Simulation summary

gaseous WHF5⁻, doublet, anion of: pentafluorohydridotungsten / ωB97X-D3(BJ) / θ_max(F–W–H) 179 °